When ReP2H8Br6 (Fm-3m) is calculated with r2SCAN+rVV10 shifted to the HSE06 gap, the optical absorption edge at 10 μm⁻¹ (direct transitions only) is 3.14 eV, the direct absorption coefficient at 589 nm is 0.00 per μm and the photovoltaic efficiency limit of a 0.5 μm film from direct optical transitions is 2.1 %.

When Sc$_2$ZrFe$_4$Ge$_4$ (scandium zirconium iron germanide) (Immm, orthorhombic) is calculated with r²SCAN, the density ρ is 6.66 g/cm3.

When Cs$_2$NaUBr$_6$ (cesium sodium uranium bromide) (Fm-3m, cubic) is calculated with r2SCAN+U shifted to the HSE06 gap, the optical absorption edge at 10 μm⁻¹ (direct transitions only) is 3.10 eV, the direct absorption coefficient at 589 nm is 0.00 per μm and the photovoltaic efficiency limit of a 0.5 μm film from direct optical transitions is 4.0 %.

When intermetallic TiNi$_6$Al$_6$ (Immm, orthorhombic) is calculated with r²SCAN, the saturation magnetic polarisation J$_s$ is 0.11 T and the spin polarization at the Fermi level is 25 %.